{"formula": "Mo2Pd3", "sg": "I4/mmm", "xc": "MEAM (force field)", "remark": "doubtful: it relaxed to a cell whose proportions differ from the given one's by over 8%", "lowest optical phonon at the zone centre (negative if imaginary) [cm⁻¹]": 81.97}
{"formula": "Ag₂GeSTe₂ (010)", "sg": "Cmc2₁, No. 36", "case": "7.3 Å thick film", "xc": "HSE06", "mean distance to the nearest neighbour [Å]": 2.466, "distance between the film's outermost nuclei [Å]": 4.796, "shortest distance between two atoms [Å]": 2.110}